Calculated properties

the gas-phase dissociative electron attachment e⁻ + Mo(NtBu)2(OH)2 → Mo(NtBu)2(OH)⁻ + OH by ωB97M-V//ωB97X-D3(BJ) (remark: not checked against measurements) -> thermodynamic threshold energy at 0 K 2.86 eV
the gas-phase ion-pair formation e⁻ + Ru(PhEt) → Ru⁻ + PhEt⁺ + e⁻, PhEt: ethylbenzene by B2GP-PLYP-D3(BJ)//ωB97X-D3(BJ) (remark: not checked against measurements; an atom's spin-orbit lowering may be too small) -> thermodynamic threshold energy at 0 K 9.95 eV
gas-phase dissociative electron attachment e⁻ + SnF4(OMe2) → SnF3(OMe2)⁻ (as loosely held pieces) + F by B2GP-PLYP-D3(BJ)//ωB97X-D3(BJ) (remark: not checked against measurements) -> thermodynamic threshold energy at 0 K 0.93 eV
the gas-phase dissociative ionization e⁻ + Ta(NEt2)2 → Ta(NEt2) + NEt2⁺ (rearranged) + 2 e⁻ by B2GP-PLYP-D3(BJ)//ωB97X-D3(BJ) (remark: not checked against measurements; spin-contaminated) -> thermodynamic threshold energy at 0 K 9.22 eV
gas-phase ion-pair formation e⁻ + MoO2Me → Mo(O)Me⁺ + O⁻ + e⁻ by B2GP-PLYP-D3(BJ)//ωB97X-D3(BJ) (remark: not checked against measurements) -> thermodynamic threshold energy at 0 K 12.84 eV
the gas-phase dissociative ionization e⁻ + TaCl4(OCH2CF3) → TaCl4 + OCH2CF3⁺ (rearranged) + 2 e⁻ by B2GP-PLYP-D3(BJ)//ωB97X-D3(BJ) (remark: not checked against measurements) -> thermodynamic threshold energy at 0 K 12.02 eV
the gas-phase ion-pair formation e⁻ + SnMe3(dmae) → SnMe3⁻ + dmae⁺ (rearranged) + e⁻, dmae: 2-dimethylaminoethoxo by B2GP-PLYP-D3(BJ)//ωB97X-D3(BJ) (remark: not checked against measurements) -> thermodynamic threshold energy at 0 K 6.89 eV
electron-attachment-induced fragmentation of gaseous Cu(O₂CH) into O₂CH⁻ and a neutral copper atom by r2SCAN-D4//ωB97X-D3(BJ) (remark: not checked against measurements) -> thermodynamic threshold energy at 0 K 0.11 eV
gas-phase dissociative ionization e⁻ + TiCpBr → TiCp⁺ + Br + 2 e⁻ by PBE0-D3(BJ)//ωB97X-D3(BJ) (remark: not checked against measurements) -> thermodynamic threshold energy at 0 K 10.34 eV
the gas-phase dissociative ionization e⁻ + IrCl(PF3) → IrCl⁺ + PF3 + 2 e⁻ by PBE0-D3(BJ)//ωB97X-D3(BJ) (remark: not checked against measurements) -> thermodynamic threshold energy at 0 K 11.51 eV
gas-phase dissociative ionization e⁻ + GaMe2Cl → GaMe2⁺ + Cl + 2 e⁻ by ωB97M-V//ωB97X-D3(BJ) (remark: not checked against measurements) -> thermodynamic threshold energy at 0 K 10.60 eV
electron-induced cleavage of a free C(OH)₂ molecule into neutral C(OH), the OH⁺ fragment ion and 2 outgoing electrons by PBE0-D3(BJ)//ωB97X-D3(BJ) (remark: not checked against measurements) -> thermodynamic threshold energy at 0 K 17.56 eV
dissociative attachment process e + SnHF → H + SnF⁻ in the gas phase by r2SCAN-D4//ωB97X-D3(BJ) (remark: not checked against measurements) -> thermodynamic threshold energy at 0 K 1.27 eV
gas-phase EI fragmentation SbOCl + e⁻ → [SbCl]⁺ + O + 2e⁻ by r2SCAN-D4//ωB97X-D3(BJ) (remark: not checked against measurements) -> thermodynamic threshold energy at 0 K 12.99 eV
process MoCl₄(NH₂)(g) + e⁻ → MoCl₃(NH₂)(g) + Cl⁺(g) + 2e⁻ by ωB97M-V//ωB97X-D3(BJ) (remark: not checked against measurements) -> thermodynamic threshold energy at 0 K 15.32 eV
Cl⁻ formation from gaseous TaO₂Cl by electron-induced ion-pair dissociation, leaving TaO₂⁺ by PBE0-D3(BJ)//ωB97X-D3(BJ) (remark: not checked against measurements) -> thermodynamic threshold energy at 0 K 9.71 eV
gas-phase ion-pair formation e⁻ + GeH3(NMe2) → GeH2(NMe2)⁺ + H⁻ + e⁻ by CCSD(T)//ωB97X-D3(BJ) (remark: not checked against measurements) -> thermodynamic threshold energy at 0 K 9.05 eV
gas-phase EI fragmentation ZrF₂(OH) + e⁻ → [ZrF(OH)]⁺ + F + 2e⁻ by PBE0-D3(BJ)//ωB97X-D3(BJ) (remark: not checked against measurements) -> thermodynamic threshold energy at 0 K 13.46 eV
gas-phase EI fragmentation WO₂H + e⁻ → [WO₂]⁺ + H + 2e⁻ by PBE0-D3(BJ)//ωB97X-D3(BJ) (remark: not checked against measurements) -> thermodynamic threshold energy at 0 K 11.99 eV
gas-phase dissociative ionization e⁻ + Pd(allyl)(OH) → Pd(OH) + allyl⁺ + 2 e⁻ by ωB97M-V//ωB97X-D3(BJ) (remark: not checked against measurements; unsure, as CCSD(T) disagrees) -> thermodynamic threshold energy at 0 K 10.52 eV
the gas-phase dissociative electron attachment e⁻ + ZnH(NH2) → Zn(NH2) + H⁻ by CCSD(T)//ωB97X-D3(BJ) (remark: not checked against measurements) -> thermodynamic threshold energy at 0 K 2.80 eV
dissociative attachment process e + Hf(GeH₃)Cl₃ → Cl + Hf(GeH₃)Cl₂⁻ in the gas phase by r2SCAN-D4//ωB97X-D3(BJ) (remark: not checked against measurements; a ground state's spin is unsure) -> thermodynamic threshold energy at 0 K 4.02 eV
process MoH₂F₃(g) + e⁻ → MoHF₃(g) + H⁺(g) + 2e⁻ by B2GP-PLYP-D3(BJ)//ωB97X-D3(BJ) (remark: not checked against measurements) -> thermodynamic threshold energy at 0 K 15.24 eV
gas-phase dissociative electron attachment e⁻ + AlMe2(CF3) → AlMe(CF3)⁻ + CH3 by CCSD(T)//ωB97X-D3(BJ) (remark: not checked against measurements) -> thermodynamic threshold energy at 0 K 1.76 eV
gas-phase dissociative ionization e⁻ + i-C3F7 → CF3CF + CF3⁺ + 2 e⁻, parent molecule: heptafluoroisopropyl radical by B2GP-PLYP-D3(BJ)//ωB97X-D3(BJ) (remark: not checked against measurements) -> thermodynamic threshold energy at 0 K 12.82 eV
polar dissociation of an isolated ZrCl(OH) molecule to ZrCl⁺ and OH⁻ by electron impact by B2GP-PLYP-D3(BJ)//ωB97X-D3(BJ) (remark: not checked against measurements; a ground state's spin is unsure) -> thermodynamic threshold energy at 0 K 10.51 eV
the gas-phase dissociative ionization e⁻ + SbBr2(NH2) → SbBr(NH2) + Br⁺ + 2 e⁻ by r2SCAN-D4//ωB97X-D3(BJ) (remark: not checked against measurements) -> thermodynamic threshold energy at 0 K 14.74 eV
the gas-phase dissociative ionization e⁻ + SbO2 → SbO⁺ + O + 2 e⁻ by r2SCAN-D4//ωB97X-D3(BJ) (remark: not checked against measurements) -> thermodynamic threshold energy at 0 K 11.48 eV
the gas-phase dissociative ionization e⁻ + In(OMe)3 → In(OMe)2⁺ + OCH3 + 2 e⁻ by PBE0-D3(BJ)//ωB97X-D3(BJ) (remark: not checked against measurements) -> thermodynamic threshold energy at 0 K 10.01 eV
O⁻ formation from gaseous IO₂ by electron-induced ion-pair dissociation, leaving IO⁺ by r2SCAN-D4//ωB97X-D3(BJ) (remark: not checked against measurements) -> thermodynamic threshold energy at 0 K 10.80 eV
the gas-phase dissociative electron attachment e⁻ + AlCl2(Me-amd) → AlCl(Me-amd)⁻ + Cl, Me-amd: N,N'-dimethylacetamidinato by ωB97M-V//ωB97X-D3(BJ) (remark: not checked against measurements) -> thermodynamic threshold energy at 0 K 4.43 eV
gas-phase ion-pair formation e⁻ + HiPr-amd → CH3CHNC(CH3)NHCH(CH3)2⁺ + CH3⁻ + e⁻, parent molecule: N,N'-diisopropylacetamidine by ωB97M-V//ωB97X-D3(BJ) (remark: not checked against measurements) -> thermodynamic threshold energy at 0 K 8.29 eV